We ran DFT-r2SCAN on Ag3CuF8 [R-3m] and found that its cell parameter a is 7.428 Å and its cell length c is 9.523 Å.

When a neutral Al vacancy in Ga5AlP4Sb2 [Pmm2] (48-atom cell, from the pure elements) is calculated with DFT-HSE06 (remark: doubtful: it includes the strain energy of another functional's geometry), the formation energy E_f is 5.29 eV.

When neutral interstitial C in SrZnBi2 [I4/mmm] (32-atom cell) is calculated with DFT-HSE06, the DOS near EF (about ±0.4 eV) is 0.183 states/eV per atom.

We ran DFT-r2SCAN on Mg2BiN (11-20) [R-3m] (8.2 Å film) and found that its nearest-neighbor distance averaged over all atoms is 2.333 Å, its film thickness measured between the outermost atomic centers is 6.884 Å and its closest atom–atom distance is 1.992 Å.